Simulation summary

[r²SCAN ΔSCF] low-density a-InGaZnO4 (ρ = 4.75 g/cm³), O atom (neighbours Zn at 1.92 Å (which has 4 O), In at 2.00 Å (4 O), In at 2.08 Å (5 O); 2.39 Å from the defect) at an O vacancy (charge +2; the missing O was bonded to 3 In; nearest metals In at 2.4 Å, In at 2.6 Å, In at 2.9 Å, Zn at 3.1 Å and In at 4.0 Å) (remark: not checked against measurements; a learned potential made the glass; without the cell's charged background, about 0.2 eV higher per unit of positive charge): O 1s chemical shift in binding energy, referenced to the average of all O sites in the defect-free film = 0.44 eV
[HSE06 ΔSCF on r²SCAN+rVV10 geometries] a-SiO2 (4.1 OH/nm²), O atom (in a molecule with no bond to the surface; bonded to C and Si; accepting an H bond from O) of intact adsorbed SiMe3(OMe), coverage 0.69 per nm² (remark: not checked against measurements; one small patch, and a learned potential made the glass; the surface is metastable, as it has a lower form): core-level O 1s binding-energy shift (relative to O bonded to C and Si in gaseous SiMe3(OMe)) = 0.10 eV
[LAK ΔSCF on r²SCAN geometries] amorphous In-Ga-Zn oxide (In:Ga:Zn = 2:3:1), O atom (of a hydroxyl; neighbours Zn at 1.96 Å (which has 4 O), In at 2.20 Å (4 O), In at 2.23 Å (6 O); H at 0.992 Å; 0.99 Å from the defect) at interstitial H (charge -1; as a hydroxyl; nearest metals Zn at 2.5 Å, Ga at 2.6 Å, In at 2.8 Å, In at 2.9 Å and In at 3.0 Å) (remark: a learned potential made the glass; metals trap two of the electrons, and in HSE06 such forms are almost never as stable as charge +1; includes a lasting rearrangement of the glass; without the cell's charged background, about 0.2 eV higher per unit of positive charge): O 1s chemical shift in binding energy, referenced to the average of all O sites in the defect-free film = 0.39 eV
[r²SCAN ΔSCF] bixbyite indium sesquioxide [Ia-3], hydrogen in an interstitial position paired with an indium vacancy, charge -2, on the In site with 6 O at 2.13 to 2.23 Å, atom: O with 3 In at 2.05 to 2.12 Å, 2.4 Å from the defect (remark: such values missed their lab check): change in oxygen 1s binding energy from its perfect-crystal value = -1.46 eV, O 1s BE shift due to initial-state effects, relative to the perfect lattice = -1.56 eV, final-state contribution to the O 1s core-level shift relative to the perfect crystal = 0.10 eV
[PBEsol ΔSCF on r²SCAN geometries] monoclinic hafnium dioxide, substitutional tin on the hafnium site paired with substitutional aluminum on the hafnium site, charge -1, atom: O with 1 Al at 1.92 Å, 1 Sn at 2.07 Å and 1 Hf at 2.14 Å, 1.9 Å from the defect (remark: such values missed their lab check): O 1s BE shift referenced to the same crystallographic site in the pristine host = -0.32 eV, O 1s BE shift referenced to the mean over O sites in the pristine host = -0.56 eV
[PBEsol ΔSCF on r²SCAN+rVV10 geometries] pristine Mo(110), O atom (in ClMoO; bonded to Mo, and to 3 Mo of the surface) of reacted MoOCl4 (split into ClMoO (on Mo) and 3 × Cl (on Mo)), coverage 0.89 per nm² (remark: not checked against measurements; other products may be lower): O 1s binding energy shift relative to O bonded to Mo in gas-phase MoOCl4 (work function of the adsorbate-free surface added) = -3.28 eV
[HSE06 ΔSCF] film of HfO2 on nitrided-SiO2/Si(001), O atom (bonded to 2 Si at 1.65 to 1.67 Å and 1 Hf at 2.49 Å; 2.7 Å into the amorphous SiO2 from the SiO2/HfO2 interface nearest the channel's lower face) in a stack (remark: atoms' shifts narrowly missed their lab check; one small model of the interface): O 1s binding energy shift with respect to the average peak position within the amorphous SiO2 on the upper surface of the channel = 1.15 eV
[r²SCAN ΔSCF on HSE06 geometries] amorphous HfO2 film on amorphous SiO2, O atom (bonded to 1 Si at 1.64 Å and 2 Hf at 2.12 to 2.31 Å; 2.6 Å from the defect's centre; 0.2 Å into the amorphous SiO2 from the interface) at interstitial H (charge -1; 0.5 Å into the amorphous SiO2 from the interface) in a stack (remark: atoms' shifts narrowly missed their lab check; one small model of the interface; includes a wider rearrangement of the stack; includes this model's interface dipole): O 1s chemical shift from the average binding energy in the bulk-like region of the amorphous HfO2 in the absence of the defect = 0.73 eV